First-principles data

With ωB97M-V//ωB97X-D3(BJ), we obtain for the gas-phase dissociative ionization e⁻ + ZnH(OSiMe3) → Zn(OSiMe3) + H⁺ + 2 e⁻ (remark: not checked against measurements) a thermodynamic threshold energy at 0 K of 16.98 eV. With CCSD(T)//ωB97X-D3(BJ), we obtain for the gas-phase dissociative electron attachment e⁻ + SiHF2Cl → SiHFCl + F⁻ (remark: not checked against measurements) a thermodynamic threshold energy at 0 K of 3.55 eV. With CCSD(T)//ωB97X-D3(BJ), we obtain for the gas-phase dissociative ionization e⁻ + InO → In⁺ + O + 2 e⁻ (remark: not checked against measurements) a thermodynamic threshold energy at 0 K of 9.04 eV. With r²SCAN-D4//ωB97X-D3(BJ), we obtain for dissociative electron ionisation of an isolated TiOCl molecule giving neutral TiCl, O⁺ and 2 outgoing electrons (remark: not checked against measurements) a thermodynamic threshold energy at 0 K of 20.75 eV. With r²SCAN-D4//ωB97X-D3(BJ), we obtain for the gas-phase dissociative ionization e⁻ + Mo(C2H4)(CO)3 → Mo(C2H4)(CO)2 + CO⁺ + 2 e⁻ (remark: not checked against measurements) a thermodynamic threshold energy at 0 K of 15.99 eV. Calculations on the gas-phase dissociative ionization e⁻ + SiH(NEt2)2 → Si(NEt2)2⁺ + H + 2 e⁻ with r²SCAN-D4//ωB97X-D3(BJ) (remark: not checked against measurements) yield a thermodynamic threshold energy at 0 K of 8.92 eV. With r²SCAN-D4//ωB97X-D3(BJ), we obtain for the gas-phase dissociative ionization e⁻ + AcOnBu → CH3C(O)OCH2⁺ + nPr + 2 e⁻ (parent molecule: butyl acetate) a thermodynamic threshold energy at 0 K of 10.70 eV. Calculations on the ZrClBr₂⁺ + Cl + 2e⁻ channel in electron ionization of gaseous ZrCl₂Br₂ with B2GP-PLYP-D3(BJ)//ωB97X-D3(BJ) (remark: not checked against measurements) yield a thermodynamic threshold energy at 0 K of 12.61 eV. Calculations on the gas-phase dissociative ionization e⁻ + Ge(OMe) → Ge + OCH3⁺ (rearranged) + 2 e⁻ with B2GP-PLYP-D3(BJ)//ωB97X-D3(BJ) (remark: not checked against measurements; an atom's spin-orbit lowering may be too small) yield a thermodynamic threshold energy at 0 K of 10.91 eV. With r²SCAN-D4//ωB97X-D3(BJ), we obtain for the reaction Ge(SiH₃)₄(g) + e⁻ → Ge(SiH₃)₃⁻(g) + SiH₃(g) (remark: not checked against measurements) a thermodynamic threshold energy at 0 K of 0.30 eV. With PBE0-D3(BJ)//ωB97X-D3(BJ), we obtain for the ionizing collision of an electron with a free BCl molecule yielding B + Cl⁺ + 2e (remark: not checked against measurements) a thermodynamic threshold energy at 0 K of 18.22 eV. Calculations on the gas-phase ion-pair formation e⁻ + InF3(SMe2) → InF2(SMe2)⁺ + F⁻ + e⁻ with B2GP-PLYP-D3(BJ)//ωB97X-D3(BJ) (remark: not checked against measurements) yield a thermodynamic threshold energy at 0 K of 8.57 eV. Calculations on the gas-phase dissociative electron attachment e⁻ + SnMe3(CH2tBu) → SnMe2(CH2tBu)⁻ + CH3 with ωB97M-V//ωB97X-D3(BJ) (remark: not checked against measurements) yield a thermodynamic threshold energy at 0 K of 1.32 eV. With PBE0-D3(BJ)//ωB97X-D3(BJ), we obtain for the gas-phase ion-pair formation e⁻ + GaF(OH) → GaF⁺ + OH⁻ + e⁻ (remark: not checked against measurements) a thermodynamic threshold energy at 0 K of 10.80 eV. Calculations on the gas-phase ion-pair formation e⁻ + La(vinyl)Cl2 → LaCl2⁺ + C2H3⁻ + e⁻ with r²SCAN-D4//ωB97X-D3(BJ) (remark: not checked against measurements) yield a thermodynamic threshold energy at 0 K of 8.67 eV. Calculations on dissociative electron ionisation of an isolated AlBrI molecule giving neutral AlI, Br⁺ and 2 outgoing electrons with r²SCAN-D4//ωB97X-D3(BJ) (remark: not checked against measurements) yield a thermodynamic threshold energy at 0 K of 14.58 eV. Calculations on the gas-phase dissociative ionization e⁻ + ZrCpF3 → ZrF3 + Cp⁺ + 2 e⁻ with ωB97M-V//ωB97X-D3(BJ) (remark: not checked against measurements) yield a thermodynamic threshold energy at 0 K of 12.51 eV. Calculations on the RhBr₂⁺ + Cl + 2e⁻ channel in electron ionization of gaseous RhClBr₂ with PBE0-D3(BJ)//ωB97X-D3(BJ) (remark: not checked against measurements; a ground state's spin is unsure) yield a thermodynamic threshold energy at 0 K of 11.68 eV. With r²SCAN-D4//ωB97X-D3(BJ), we obtain for the gas-phase dissociative ionization e⁻ + SnMe3(SiH3) → SnMe3⁺ + SiH3 + 2 e⁻ (remark: not checked against measurements) a thermodynamic threshold energy at 0 K of 9.06 eV. Calculations on the gas-phase dissociative ionization e⁻ + GeMe2F2 → GeMeF2⁺ + CH3 + 2 e⁻ with B2GP-PLYP-D3(BJ)//ωB97X-D3(BJ) (remark: not checked against measurements) yield a thermodynamic threshold energy at 0 K of 11.71 eV. Calculations on the gas-phase ion-pair dissociation e⁻ + CH₂F₂ → CHF₂⁺ + H⁻ + e⁻ with r²SCAN-D4//ωB97X-D3(BJ) (remark: not checked against measurements) yield a thermodynamic threshold energy at 0 K of 12.21 eV. Calculations on electron ionization of gaseous Co(PF₃)₂ with neutral loss of Co(PF₃) to leave PF₃⁺ and 2 free electrons with B2GP-PLYP-D3(BJ)//ωB97X-D3(BJ) (remark: not checked against measurements; the double hybrid and the other functionals disagree; spin-contaminated; an electronic state is unsure) yield a thermodynamic threshold energy at 0 K of 11.34 eV. Calculations on the gas-phase dissociative ionization e⁻ + CF3COMe → CF3 + CH3CO⁺ + 2 e⁻ (parent molecule: 1,1,1-trifluoroacetone) with r²SCAN-D4//ωB97X-D3(BJ) yield a thermodynamic threshold energy at 0 K of 10.38 eV. With ωB97M-V//ωB97X-D3(BJ), we obtain for the gas-phase dissociative electron attachment e⁻ + ZnMe(GeH3) → ZnMe⁻ + GeH3 (remark: not checked against measurements) a thermodynamic threshold energy at 0 K of 2.09 eV.